Fe8Cd [I4/mmm, No. 139] / PET-OMat-S (machine-learned potential) / formation energy from the elements: 0.2 eV atom⁻¹
Ag3In5 [Pmmm] / optB88-vdW (remark: doubtful: it includes the strain energy of another functional's geometry) / formation energy from the elements: 0.1 eV atom⁻¹
Na2CuSnCl6 [R3] / PET-OMat-S (machine-learned potential) / formation energy from the elements: -1.3 eV atom⁻¹
Zn2SnSiO6 [R3, No. 146] / rSCAN (remark: doubtful: it includes the strain energy of another functional's geometry) / formation energy from the elements: -2.0 eV atom⁻¹